Simulation summary

With a learned potential, on a structure that it relaxed and DFT didn't, we obtain for WC-type molybdenum monocarbide (partner: Fe(110)) a work of adhesion to Fe(110) from a machine-learning potential (structure relaxed with the potential, not with DFT) of 4.93 J m⁻².